First-principles data

LaPt4Al3 (C2/m)
functional: HSE06
DOS within ~0.4 eV of E_F: 0.222 states/eV per atom

Ti₆Rh₇Al₁₆ (Fm3̄m)
functional: TM
DOS within ~0.4 eV of E_F: 0.574 states/eV per atom

Au₂Ag (Cmcm), neutral Agᵢ center, supercell of 36 atoms
functional: HSE06
remark: doubtful
DOS within ~0.4 eV of E_F: 0.225 states/eV per atom

TiNbWAl9 (Cm)
functional: OFR2
DOS within ~0.4 eV of E_F: 0.251 states/eV per atom

NiAs-type IrSn, Zr(Sn) center, 4.17% Zr substitution
functional: LDA
DOS within ~0.4 eV of E_F: 0.446 states/eV per atom

Ti₂MoCo₆Ni₃ (R3m)
functional: r2SCAN
DOS within ~0.4 eV of E_F: 0.853 states/eV per atom

B2 W₀.₅Mo₀.₅, neutral V(W) center, supercell of 32 atoms
functional: PBEsol
DOS within ~0.4 eV of E_F: 0.551 states/eV per atom

Ca2YCu4Ge4 (C2/m)
functional: SOGGA11
DOS within ~0.4 eV of E_F: 0.408 states/eV per atom

ordered Sn₀.₃₇₅Ge₀.₆₂₅ (P4̄m2), Sb(Ge) center (next to 2 Ge and 2 Sn), 1 out of 20
functional: PBEsol
DOS within ~0.4 eV of E_F: 0.143 states/eV per atom

NiAs-type SnCu (P63/mmc), Pd substituting for Sn, 6.25% Pd
functional: PBEsol
DOS within ~0.4 eV of E_F: 0.349 states/eV per atom

Zr7C3N4 (Cm), neutral Zr vacancy (site 1 of 7), 42-atom cell
functional: r2SCAN+D3(BJ)
DOS within ~0.4 eV of E_F: 0.235 states/eV per atom

Pd₂Au₈Al (P1̄), neutral V(Au) center (site 1 of 4), supercell of 33 atoms
functional: PBEsol
DOS within ~0.4 eV of E_F: 0.374 states/eV per atom